Calculations on tetragonal PrVO$_4$ (I4$_1$/amd, No. 141) with DD-RSH-CAM (remark: 4f levels left out) yield a calculated DD-RSH-CAM minimum direct gap minus fundamental gap of 0.00 eV. Calculations on Cu$_2$Al$_2$SeS$_3$ (C2, No. 5) with DD-RSH-CAM with spin-orbit coupling yield a calculated DD-RSH-CAM minimum direct gap minus fundamental gap of 0.00 eV. With DD-RSH-CAM with spin-orbit coupling, we obtain for magnesium cadmium selenide (Mg$_3$CdSe$_4$) (P$\bar{4}$3m, No. 215) a calculated DD-RSH-CAM minimum direct gap minus fundamental gap of 0.00 eV. With DD-RSH-CAM with spin-orbit coupling, we obtain for In2TeS2 (I41md) a calculated DD-RSH-CAM minimum direct gap minus fundamental gap of 0.00 eV. Calculations on tantalum molybdenum oxide (Ta$_2$Mo$_2$O$_{11}$) (R$\bar{3}$m, No. 166) with DD-RSH-CAM with spin-orbit coupling yield a calculated DD-RSH-CAM minimum direct gap minus fundamental gap of 0.00 eV. Calculations on thallium vanadium oxide (TlVO$_3$) (Pbcm, No. 57) with DD-RSH-CAM with spin-orbit coupling yield a calculated DD-RSH-CAM minimum direct gap minus fundamental gap of 0.08 eV. With DD-RSH-CAM with spin-orbit coupling, we obtain for thallium yttrium sulfide (TlYS$_2$) (R$\bar{3}$m, No. 166) a calculated DD-RSH-CAM minimum direct gap minus fundamental gap of 1.19 eV. With DD-RSH-CAM with spin-orbit coupling, we obtain for InAlSeS$_2$ (Cmc2$_1$, No. 36) a calculated DD-RSH-CAM minimum direct gap minus fundamental gap of 0.12 eV.